When tetragonal AsBaCu$_2$P(100) surface (I4mm, tetragonal) (4.1-Å-thick slab) is calculated with DFT-PBEsol, the surface formation energy is 0.79 J m-2.
When hexagonal CNNb$_2$(11$\bar{2}$0) surface (P$\bar{6}$m2, hexagonal) (4.5-Å-thick slab) is calculated with DFT-PBEsol, the surface formation energy is 3.04 J m-2.
When orthorhombic BiSbSe$_3$(100) surface (Pnma, orthorhombic) (17.4-Å-thick slab) is calculated with DFT-PBE, the surface formation energy is 0.04 J m-2.
We ran DFT-PBEsol on rhombohedral ordered InP$_{0.4}$As$_{0.6}$(11$\bar{2}$0) surface (R3m, rhombohedral) (6.4-Å-thick slab) and found that its surface formation energy is 0.63 J m-2.
We ran DFT (LDA) on orthorhombic Al$_3$AsP$_2$(100) surface (Pmn2$_1$, orthorhombic) (9.9-Å-thick slab) and found that its surface formation energy is 1.04 J m-2.
We ran PET-OMAD-S (machine-learned potential) on the (11-20) surface of HfTiTaN3 (P3m1) (4.6 Å film) and found that its surface formation energy is 2.69 J m-2.
When tetragonal GeRuTi(001) surface (P4/nmm, tetragonal) (12.1-Å-thick slab) is calculated with DFT-PBE (remark: doubtful: it includes the strain energy of another functional's geometry), the surface formation energy is 0.90 J m-2.
We ran MACE-MPA-0 (machine-learned potential) on the (110) surface of zinc-blende InSb (F-43m) (14.1 Å film) and found that its surface formation energy is 0.41 J m-2.
We ran DFT-PBE on body-centered cubic Nb(111) surface (5.6-Å-thick slab) (remark: doubtful: it includes the strain energy of another functional's geometry) and found that its surface formation energy is 2.39 J m-2. When Nb (Im-3m) is measured, the mean surface energy is 2.21 J/m² (at melting point, in vacuum, zero creep).
When orthorhombic ordered Hf$_{0.5}$Ti$_{0.5}$Ge(010) surface (Amm2, orthorhombic) (7.6-Å-thick slab) is calculated with DFT (LDA) (remark: doubtful: it includes the strain energy of another functional's geometry), the surface formation energy is 1.93 J m-2.
We ran PET-OMat-S (machine-learned potential) on the (010) surface of GeSiO4 (Cmmm) (6.1 Å film) and found that its surface formation energy is 0.69 J m-2.
When the (10-10) surface of CaCdPb (P-62m) (20.0 Å film) is calculated with PET-OMAD-S (machine-learned potential), the surface formation energy is 0.72 J m-2.
When orthorhombic NiSiTi(001) surface (10.5-Å-thick slab) is calculated with DFT-PBEsol (remark: doubtful: it includes the strain energy of another functional's geometry), the surface formation energy is 3.07 J m-2.
We ran DFT (r2SCAN) on monoclinic Be$_2$Na$_2$O$_3$(001) surface (P2$_1$/c, monoclinic) (9.8-Å-thick slab) and found that its surface formation energy is 0.91 J m-2.
When the (0001) surface of GaAs (R-3m) (20.0 Å film) is calculated with DFT (LDA) (remark: doubtful: it includes the strain energy of another functional's geometry), the surface formation energy is 1.35 J m-2. Experiment gives GaAs (zinc-blende, F-43m) a surface energy of 0.86 J/m² ((110) face).
When orthorhombic Al$_2$Ni(001) surface (Immm, orthorhombic) (4.0-Å-thick slab) is calculated with PW91 (remark: doubtful: it includes the strain energy of another functional's geometry), the surface formation energy is 1.48 J m-2.